DFT results

DFT (PBEsol) run on GaInZnO4 (R3m), Sb on the Zn site, ordered cell, defect charge +3 (remark: its small supercell probably lowers the symmetry) finished: distance from Sb to O (the 3 nearest O) = 1.93 Å, stretching force constant between Sb and O (the 3 nearest O) = 18.8 eV/Å², distance from Sb to O (the 4th nearest O) = 1.95 Å, stretching force constant between Sb and O (the 4th nearest O) = 15.5 eV/Å², distance from Sb to O (the 5th nearest O) = 2.18 Å, stretching force constant between Sb and O (the 5th nearest O) = 1.9 eV/Å²